Computed values

We ran r2SCAN+rVV10 on Ba2AuAs (space group Cmcm) and found that its shear modulus is 9 GPa and its Young's modulus is 24 GPa. We ran r2SCAN+rVV10 on MgCd₂Sb₂ (space group P4₂/nmc, no. 137) and found that its shear modulus is 17 GPa and its Young's modulus is 46 GPa. We ran DFT (r2SCAN) on BiAlSiS₄ (space group Ccce, no. 68) and found that its shear modulus is 11 GPa and its Young's modulus is 28 GPa. We ran r2SCAN+rVV10 on Ag₃Ru₅Te₁₀ (space group P2₁/c, no. 14) and found that its shear modulus is 34 GPa and its Young's modulus is 92 GPa. We ran DFT (r2SCAN) on BaLaOF₃ (space group P4/nmm, no. 129) and found that its shear modulus is 37 GPa and its Young's modulus is 97 GPa. When Pb₃GeTe₃S (space group R3m, no. 160) is calculated with r2SCAN+rVV10, the shear modulus is 15 GPa and the Young's modulus is 38 GPa. We ran DFT (r2SCAN) on Fe₃Ni₂ (space group I4/mmm, no. 139) and found that its shear modulus is 52 GPa and its Young's modulus is 142 GPa. Measurements on Fe0.60Ni0.40 (alloy, Fm-3m) find a shear modulus of 72 GPa (paramagnetic-state modulus). We ran DFT-PBEsol on Os₈Al₄Ge₃Si₆ (space group Cc, no. 9) and found that its shear modulus is 116 GPa and its Young's modulus is 295 GPa. We ran DFT (r2SCAN) on KTl₆In₇S₁₄ (space group R3̄, no. 148) and found that its shear modulus is 26 GPa and its Young's modulus is 67 GPa. When CsHo₂Te₃ (space group P6̄m2, no. 187) is calculated with DFT (r2SCAN), the shear modulus is 20 GPa and the Young's modulus is 51 GPa. We ran DFT (r2SCAN) on Mn₂NiAl₂B₂ (space group Cmmm, no. 65) and found that its shear modulus is 123 GPa and its Young's modulus is 286 GPa. We ran DFT (r2SCAN) on YMo(BO₃)₂ (space group R3̄, no. 148) and found that its shear modulus is 62 GPa and its Young's modulus is 165 GPa. We ran r2SCAN+rVV10 on Ir₂Te₅ (space group P1̄, no. 2) and found that its shear modulus is 56 GPa and its Young's modulus is 137 GPa. We ran DFT (r2SCAN) on ordered Cd₀.₅Zn₀.₅O (space group P3m1, no. 156) and found that its shear modulus is 25 GPa and its Young's modulus is 70 GPa. We ran DFT (r2SCAN) on Mg₃Zn₃Mn₂Mo₇ON₁₄ (space group P3m1, no. 156) and found that its shear modulus is 138 GPa and its Young's modulus is 353 GPa. We ran DFT (r2SCAN) on Zn₂TiGeN₄ (space group I4̄, no. 82) and found that its shear modulus is 78 GPa and its Young's modulus is 203 GPa. We ran DFT-PBEsol on Sc₃Zr₅Ti (space group P6̄2m, no. 189) and found that its shear modulus is 51 GPa and its Young's modulus is 128 GPa. We ran DFT (r2SCAN) on Mg₂MnAu₃Sb₃ (space group Imm2, no. 44) and found that its shear modulus is 27 GPa and its Young's modulus is 74 GPa. When LiTiB₄ (space group P6/mmm, no. 191) is calculated with DFT (r2SCAN), the shear modulus is 122 GPa and the Young's modulus is 286 GPa. We ran r2SCAN+U on NaGdTiMoO₆ (space group P2₁, no. 4) and found that its shear modulus is 49 GPa and its Young's modulus is 135 GPa. When HfTa₂O₆ (space group P4₂/mnm, no. 136) is calculated with DFT (r2SCAN), the shear modulus is 100 GPa and the Young's modulus is 266 GPa. When SrBiO₂I (space group Pnma, no. 62) is calculated with r2SCAN+rVV10, the shear modulus is 26 GPa and the Young's modulus is 66 GPa. We ran DFT (r2SCAN) on Ca4MgAl10C10 (space group C2/m) and found that its shear modulus is 113 GPa and its Young's modulus is 265 GPa. When CaTi₃N₄ (space group R3̄m, no. 166) is calculated with DFT-PBEsol, the shear modulus is 172 GPa and the Young's modulus is 416 GPa.